First-principles data

formula, case, method, remark, result
hydroxyl-covered β-Ga2O3(010) slab with 5.8 terminal and 5.8 bridging OH per nm² of surface, "surface Ga atom (bonded to 5 O, and to O of the adsorbate; 1.8 Å below the adsorbate-free surface's top heavy atom) beside intact adsorbed MeOH, coverage 0.73 per nm²", r²SCAN ΔSCF on r²SCAN+rVV10 geometries, "its lab check passed, but had no case like this", Ga 2p3/2 binding energy shift relative to the substrate peak 0.09 eV; ΔBE_initial(Ga 2p3/2) vs. substrate peak -0.17 eV; Ga 2p3/2 core-level shift from the substrate line (final-state part only) 0.26 eV
adsorbate-free cubic-phase TaN(100) with structural distortion, "Ga atom (bonded to 3 C, and to N of the surface) of intact adsorbed GaMe3, coverage 0.65 per nm²", RPBE ΔSCF on r²SCAN+rVV10 geometries, "not checked against measurements; the thin slab distorts; the surface is metastable, as it has a lower form; the slab is probably too thin, so it may be 0.4 eV off", work-function-corrected Ga 2p3/2 core-level shift relative to Ga bonded to 3 C in gaseous GaMe3 (adsorbate-free surface Φ added) -2.26 eV
clean GaN(10-10) surface, "surface Ga atom (bonded to 3 N, and to S of the adsorbate; 0.1 Å below the adsorbate-free surface's top heavy atom) beside intact adsorbed EtSH, coverage 1.01 per nm²", HSE06 ΔSCF on r²SCAN+rVV10 geometries, "its lab check passed, but had no case like this; at best metastable, as a reacted form is lower", Ga 2p3/2 binding energy shift relative to the substrate peak 0.42 eV
bare In0.5Ga0.5As(110), "surface Ga atom (bonded to 3 As, and to N of the adsorbate; 0.6 Å below the adsorbate-free surface's top heavy atom) beside intact adsorbed aniline, coverage 0.69 per nm²", HSE06 ΔSCF on r²SCAN+rVV10 geometries, "its lab check passed, but had no case like this; the alloy is an ordered stand-in", Ga 2p3/2 binding energy shift relative to the substrate peak 0.09 eV